Simulation summary

- trigonal CaAu6Ga2 in P-31m, neutral Ga vacancy, 27 atoms/cell: r2SCAN N(E) within ~0.4 eV of EF 0.348 states/eV per atom
- tetragonal CaPt2ZnSi in P4/nmm: GAM N(E) within ~0.4 eV of EF 0.470 states/eV per atom
- cubic YAg5 in F-43m, In dopant on an Ag site (6-fold site), 1 in every 20 substituted: r2SCAN N(E) within ~0.4 eV of EF 0.439 states/eV per atom
- tetragonal NbCo2Al3 in P4/mmm, neutral Al vacancy (4-fold site), 24 atoms/cell: MVS N(E) within ~0.4 eV of EF 0.503 states/eV per atom